Computed values

Crystal	System	Functional	Remark	Net s spin on the atom (in its PAW sphere) [electrons]	Net p spin on the atom (in its PAW sphere) [electrons]	Net d spin on the atom (in its PAW sphere) [electrons]
amorphous InGaZnO4 (cooled at 270 K/ps)	In atom (neighbours O at 2.05, 2.16, 2.20, 2.21, 2.28 and 2.30 Å; nearest metal Zn at 2.73 Å; 4.7 Å from the defect) at an O vacancy (charge +1; the missing O was bonded to 1 In, 1 Ga and 2 Zn; nearest metals Ga at 1.7 Å, In at 2.4 Å, Zn at 2.4 Å, Zn at 2.9 Å and Zn at 3.4 Å)	LAK on r²SCAN geometries	a learned potential made the glass; the structure isn't a minimum in HSE06; this form is never the stable one in HSE06	0.001	0.001	0.001